Computed values

DD-RSH-CAM gives P on Se's site in 2H-WSe2 (space group P63/mmc) (remark: may be too deep; this method missed its lab check) an ε(0/1−) − E_v of 0.25 eV and an E_c − ε(0/1−) of 1.26 eV.

HSE06 gives the Ge_Mo defect in 2H-molybdenum disulfide an ε(0/1−) − E_v of 0.25 eV, an E_c − ε(0/1−) of 1.20 eV, an ε(1−/2−) − E_v of 0.84 eV and an E_c − ε(1−/2−) of 0.61 eV.

r2SCAN gives Cl on Si's site in diamond cubic Si (space group Fd-3m) (net spin 0 μB at charge +1 and 1 μB at charge 0) (remark: the spin is unsure; may be a broken-symmetry spin state; this method missed its lab check) an ε(1+/0) − E_v of 0.47 eV and an E_c − ε(1+/0) of 0.30 eV.

r2SCAN with HSE06 band edges gives the Bi_Ge defect in GeSi3 (space group P-4m2, tetragonal) (atomically ordered alloy) (remark: spin-orbit coupling matters here, and is left out; may be too deep; only probably shallow; this method missed its lab check) an ε(1+/0) − E_v of 0.85 eV and an E_c − ε(1+/0) of 0.08 eV.

r2SCAN+rVV10 with spin–orbit coupling gives Cu substituting for B in free-standing single-layer h-BN (remark: such values missed their lab check) an ε(0/1−) − E_v of 2.65 eV and an ε(0/-1) − E_vac of -3.39 eV.

r2SCAN predicts that a V_N-C_N pair in wurtzite aluminum nitride (lowest-energy configuration for each charge state) (remark: not checked against measurements) has an ε(1+/0) − E_v of 0.98 eV, a dε(+1/0)/dP, referenced to the VBM of -22 meV/GPa and a shift per unit pressure of the (+1/0) trap depth measured from the conduction band edge, E_C − E_T of 64 meV/GPa.

r2SCAN with HSE06 band edges gives the Sb_Zn defect in ordered inverse spinel zinc orthostannate (space group P4122, tetragonal) (Wyckoff position 4c, coordinated by 4 O at an average distance of 1.99 Å) (remark: a charge may not be stable; the host's gap may be too narrow) an ε(2+/1+) − E_v of 1.77 eV and an E_c − ε(2+/1+) of 1.50 eV.

r2SCAN with HSE06 band edges gives Ru on C's site in 4H-SiC (space group P63mc) (on the 2a site with 4 Si neighbours at a mean 1.89 Å) (remark: less sure for a partly filled d or f shell; the host's gap may be too narrow) an ε(2+/1+) − E_v of 0.63 eV, an E_c − ε(2+/1+) of 2.51 eV, an ε(1+/0) − E_v of 0.95 eV and an E_c − ε(1+/0) of 2.19 eV.

HSE06 predicts that the V_O defect in monoclinic gallium oxide (at the O site with 3 Ga neighbors (average distance 1.87 Å), spin moment 1 μB in the +1 charge state and 0 μB in the 0 charge state, with the +1 charge state in a metastable structure) (remark: one charge is never the lowest (negative U)) has an ε(1+/0) − E_v of 2.00 eV and an E_c − ε(1+/0) of 2.21 eV.

HSE06 gives the Pt_Si defect in α-quartz silica (space group P3221, trigonal) (remark: spin-orbit coupling matters here, and is left out; less sure for a partly filled d or f shell; the host's gap may be too narrow) an ε(2−/4−) − E_v of 7.22 eV and an E_c − ε(2−/4−) of 0.60 eV.

DD-r2SCAN predicts that Al on Ti's site next to N on O's site in anatase TiO2 (space group I41/amd) (in its lowest form at each charge) (remark: the pair may not be bound; not checked against measurements) has an ε(1+/2−) − E_v of 2.48 eV, a dε(+1/-2)/dP, referenced to the VBM of -20 meV/GPa and a shift per unit pressure of the (+1/-2) trap depth measured from the conduction band edge, E_C − E_T of 19 meV/GPa.

DD-r2SCAN gives the Pt_Si defect in beta-silicon nitride (space group P63/m, hexagonal) (overall spin moment 0 μB when the defect charge is 0, 1 μB when it is -1) an ε(0/1−) − E_v of 2.44 eV and an E_c − ε(0/1−) of 4.51 eV.